MACE-MPA-0 (machine-learned potential) run on rhombohedral Ni3 Pd2 [R3̄m, no. 166] finished: average volume per atom = 12.9 Å3/atom
PBE+U run on orthorhombic Ga9 Gd3 Pt2 [Immm, no. 71] finished: calculated band gap on the k-point mesh, which may exceed the true gap (0 if below 0.1 eV) = 0.00 eV
GW (G0W0 from PBE) run on tetragonal hafnium titanate [I4̄m2, no. 119] finished: calculated band gap Eg = 4.02 eV [experiment: HfTiO4 (orthorhombic, Pbcn): optical gap = 3.42 eV (nanostructure, nanocrystalline sputtered film, allowed indirect transition, optical transmission)]
PBE run on hexagonal C1 F1 K1 O3 Sr1 [P6̄m2, no. 187], in the KCaCO₃F lattice finished: nearest-neighbor distance averaged over all atoms = 1.782 Å, avg. NN distance at the Sr site (2 neighbors) = 2.248 Å